Compound, Space group, Case, Method, Remark, Result
NaBaBP2, "Fmmm, No. 69", -, r2SCAN, -, net magnetic moment μ 0.00 μ_B/atom
monoclinic Ga2S3, Cc, (110) surface, r2SCAN, may be polar, specific surface energy 0.52 J/m²
Mg12Zn3ReTe16 (magnesium zinc rhenium telluride), "I-43m, No. 217", -, r2SCAN+rVV10, -, net magnetic moment μ 0.00 μ_B/atom
MnTi3GeO10, C2/m, "(110) surface, on: cation", r2SCAN+U, -, adsorption energy E_ads of H2O on a surface metal or metalloid cation -1.21 eV; adsorption energy E_ads of NH3 on a surface metal or metalloid cation -1.66 eV; adsorption energy difference (H2O minus NH3) at a metal or metalloid cation site 0.45 eV